DFT results

crystal; case; method; remark; result
self-adsorbed atomic Ru on Ru(0001); lateral cell area: 1.02 nm²; RPBE//rev-vdW-DF2; not checked against measurements; "mean formation energy per adsorbate (1.0 per nm², against Ru(s)) 1.24 eV; mean formation energy per adsorbate (15.7 per nm², against Ru(s)) 0.00 eV"
Mo(110) bearing an EtCp adlayer; lateral cell area: 1.75 nm²; optB88-vdW//rev-vdW-DF2; not checked against measurements; "mean formation energy per adsorbate (0.6 per nm², against CH4(g) and H2(g)) 4.55 eV; mean formation energy per adsorbate (1.1 per nm², against CH4(g) and H2(g)) 4.54 eV; mean formation energy per adsorbate (1.7 per nm², against CH4(g) and H2(g)) 4.59 eV; mean formation energy per adsorbate (2.3 per nm², against CH4(g) and H2(g)) 4.66 eV; mean formation energy per adsorbate (2.9 per nm², against CH4(g) and H2(g)) 4.82 eV; mean formation energy per adsorbate (3.4 per nm², against CH4(g) and H2(g)) 5.22 eV"
an adlayer of acac on Al/Co-terminated CoAl(110); 1.6 nm² cell, acac: acetylacetonate; rev-vdW-DF2; not checked against measurements; "mean formation energy per adsorbate (1.3 per nm², against CH4(g), H2O(g) and H2(g)) 3.47 eV; mean formation energy per adsorbate (3.1 per nm², against CH4(g), H2O(g) and H2(g)) 3.91 eV; mean formation energy per adsorbate (4.4 per nm², against CH4(g), H2O(g) and H2(g)) 4.60 eV"
SiH3/MoSi2(110) adlayer (tetragonal, Mo/Si-terminated substrate); lateral cell area: 1.25 nm²; optB88-vdW//rev-vdW-DF2; not checked against measurements; "mean formation energy per adsorbate (6.4 per nm², against SiH4(g) and H2(g)) -0.82 eV; mean formation energy per adsorbate (7.2 per nm², against SiH4(g) and H2(g)) -0.68 eV; mean formation energy per adsorbate (8.0 per nm², against SiH4(g) and H2(g)) -0.55 eV"
layer of adsorbed OH on silicon-terminated CoSi2 (111); lateral cell area: 1.12 nm²; RPBE//rev-vdW-DF2; "not checked against measurements; the surface itself rearranges; lies above a mixture of thinner and denser layers in rev-vdW-DF2"; mean formation energy per adsorbate (11.7 per nm², against H2O(g) and H2(g)) -0.64 eV
adsorbate layer of CH on Si-terminated C54-type TiSi2(111); lateral cell area: 1.36 nm²; rev-vdW-DF2; "not checked against measurements; the surface itself rearranges; at best metastable in rev-vdW-DF2"; mean formation energy per adsorbate (12.5 per nm², against CH4(g) and H2(g)) 1.68 eV
HCOO/Rh(111); lateral cell area: 1.01 nm²; rev-vdW-DF2; "at best metastable in rev-vdW-DF2; a forced packing, past saturation"; "mean formation energy per adsorbate (10.9 per nm², against H2O(g), CH4(g) and H2(g)) 2.22 eV; mean formation energy per adsorbate (11.9 per nm², against H2O(g), CH4(g) and H2(g)) 2.63 eV"
layer of OH adsorbed on the nickel/silicon-terminated (010) face of NiSi (indexed with b < a < c); lateral cell area: 1.16 nm²; optB88-vdW//rev-vdW-DF2; "not checked against measurements; the surface itself rearranges; lies above a mixture of thinner and denser layers in rev-vdW-DF2"; mean formation energy per adsorbate (9.5 per nm², against H2O(g) and H2(g)) -1.13 eV